DFT (r2SCAN) run on Cd2Hg4Zn6Te3Se9 (Fmm2) finished: mean electron effective mass = 0.06 m_e
rVV10 run on TlGeF2Br (P2_1/m, no. 11) finished: mean electron effective mass = 0.67 m_e
DFT (r2SCAN) run on Ca2Cs4Cl4IBr3 (Amm2, no. 38) finished: mean electron effective mass = 0.38 m_e
DFT (PBEsol) run on Ba2PN3 (Cmcm) finished: mean electron effective mass = 0.54 m_e
DFT (r2SCAN) run on HgTl4S2 (P-1) (remark: doubtful) finished: mean electron effective mass = 0.23 m_e
DFT (r2SCAN) run on BiTl5Te4 (C2/m, no. 12) finished: mean electron effective mass = 0.20 m_e
DFT (PBEsol) run on CrLiRb2Br6 (P-3m1, no. 164) (remark: doubtful) finished: mean electron effective mass = 1.32 m_e
r²SCAN+rVV10 run on Ga2Cr2Se5S (Cm, no. 8) finished: mean electron effective mass = 0.80 m_e
TASK run on CsRbHCl (R3m) finished: mean electron effective mass = 0.61 m_e
DFT (r2SCAN) run on BiLaCs2Se4 (P2/m, no. 10) finished: mean electron effective mass = 0.35 m_e
vdW-DF run on Sc2Se3 (R-3m, no. 166) finished: mean electron effective mass = 0.71 m_e
DFT (PBEsol) run on Cs2AgBiI5Br (I4mm) finished: mean electron effective mass = 0.21 m_e